DFT results

Compound	Case	Theory	Remark	BE(Cu 2p3/2) relative to the Fermi edge with single-line experimental calibration [eV]	Cu 2p3/2 binding energy shift relative to the substrate peak [eV]	Initial-state contribution to the substrate-referenced copper 2p3/2 binding-energy shift [eV]	Relaxation contribution to the Cu 2p3/2 chemical shift with respect to the substrate peak [eV]
clean Cu(111)	surface Cu atom (bonded to 9 Cu, and to O of the adsorbate; 0.1 Å above the adsorbate-free surface's top heavy atom; one of 3 alike) beside reacted N2O (split into N2 (on Cu) and O (on Cu)), at a coverage of 1.14/nm²	r²SCAN ΔSCF on r²SCAN+rVV10 geometries	other products may be lower	932.42	-0.38	-0.15	-0.23